Simulation summary

| crystal | theory | remark | result |
|---|---|---|---|
| bismuth(0001) [R-3m] on a lead selenide (111) [Fm-3m] substrate | r²SCAN+rVV10 | - | minimum interfacial distance 3.52 Å; interface dipole -0.03 eV |
| lanthanum oxybromide (001) (matlockite structure) covered by cobalt(0001) | r²SCAN+rVV10 | this method failed a lab check: a work of adhesion's change between two substrates | ideal work of separation 0.50 J/m²; work of adhesion (capped at twice the metal surface energy) 0.50 J/m²; angle of contact 143 deg |